Simulation summary

When orthorhombic BiInO4 in #65 (+0.75% (001) biaxial strain) is calculated with r2SCAN (remark: without LO-TO splitting), the highest optical phonon frequency at Γ is 668 1/cm. We ran rVV10 on monoclinic Zr3S3SeTe2 in #8 (-1.5% (001) biaxial strain) (remark: without LO-TO splitting) and found that its highest optical phonon frequency at Γ is 325 1/cm. When LiZnBO3 in P-1 is calculated with PBEsol (remark: without LO-TO splitting), the highest optical phonon frequency at Γ is 1276 1/cm. We ran PET-OMat-S+D3(BJ) (machine-learned potential) on trigonal Zn2Cd4STe5 in #156 (remark: without LO-TO splitting) and found that its highest optical phonon frequency at Γ is 276 1/cm. We ran HSEsol on cubic Ag3Pt in #221 (remark: without LO-TO splitting) and found that its highest optical phonon frequency at Γ is 185 1/cm. When orthorhombic AuPtAg10 in #69 is calculated with r2SCAN (remark: without LO-TO splitting), the highest optical phonon frequency at Γ is 167 1/cm. We ran PET-MAD-S 1.6 (machine-learned potential) on hexagonal Al3CdY3Ge2 in #189 (remark: without LO-TO splitting) and found that its highest optical phonon frequency at Γ is 262 1/cm. When tetragonal ZnPt2Ag in #119 is calculated with PBEsol (remark: without LO-TO splitting), the highest optical phonon frequency at Γ is 193 1/cm. When monoclinic Zn3PbSe2STe in #8 is calculated with PET-MAD-S 1.6 (machine-learned potential) (remark: without LO-TO splitting), the highest optical phonon frequency at Γ is 279 1/cm. We ran HSE06 on orthorhombic NbScO4 in #30 (remark: without LO-TO splitting) and found that its highest optical phonon frequency at Γ is 863 1/cm. We ran PET-OMat-S (machine-learned potential) on tetragonal Ni2ZnSi2 in #139 (remark: without LO-TO splitting) and found that its highest optical phonon frequency at Γ is 519 1/cm. When monoclinic InCu5 in #12 (-1.5% (001) biaxial strain) is calculated with PBEsol (remark: without LO-TO splitting), the highest optical phonon frequency at Γ is 239 1/cm. We ran rVV10 on tetragonal SnMgO2 in #107 (+1% (100) biaxial strain) (remark: without LO-TO splitting) and found that its highest optical phonon frequency at Γ is 556 1/cm. When GeHfO3 in P21/m is calculated with r2SCAN (remark: without LO-TO splitting), the highest optical phonon frequency at Γ is 682 1/cm. When orthorhombic Bi2CsF7 in #65 (uniaxially strained by -0.75% along [001]) is calculated with PBEsol (remark: without LO-TO splitting), the highest optical phonon frequency at Γ is 442 1/cm. When monoclinic AuAgSr2O4 in #12 (+0.5% (100) biaxial strain) is calculated with HSE06 (remark: without LO-TO splitting), the highest optical phonon frequency at Γ is 566 1/cm. When monoclinic ordered Cd0.5Zn0.5Sn0.5Ge0.5Se2 in #6 is calculated with MACE-MPA-0 (machine-learned potential) (remark: without LO-TO splitting), the highest optical phonon frequency at Γ is 210 1/cm. When SiAsS in P-1 (-1.2% uniaxial strain along [100]) is calculated with rev-vdW-DF2 (remark: without LO-TO splitting), the highest optical phonon frequency at Γ is 520 1/cm. We ran HSE06+D3(BJ) on C2F6O3 in P-1 (at 1.5 GPa) (remark: without LO-TO splitting) and found that its highest optical phonon frequency at Γ is 1332 1/cm. We ran EAM (force field) on monoclinic Pt5Ta in #12 (-1.5% (001) biaxial strain) (remark: without LO-TO splitting) and found that its highest optical phonon frequency at Γ is 162 1/cm. When MgPtZnIn in F-43m is calculated with r2SCAN (remark: without LO-TO splitting), the highest optical phonon frequency at Γ is 238 1/cm. We ran PBEsol on rhombohedral ZnCd2CaTe4 in #160 (remark: without LO-TO splitting) and found that its highest optical phonon frequency at Γ is 223 1/cm. We ran PBEsol on NiRhAl2 in R3m (on the lattice of NiAgAl2) (remark: without LO-TO splitting) and found that its highest optical phonon frequency at Γ is 326 1/cm. We ran r2SCAN on FrK2F3 in P-3m1 (+2.4% uniaxial strain along [0001], other dimensions held) (remark: without LO-TO splitting) and found that its highest optical phonon frequency at Γ is 266 1/cm.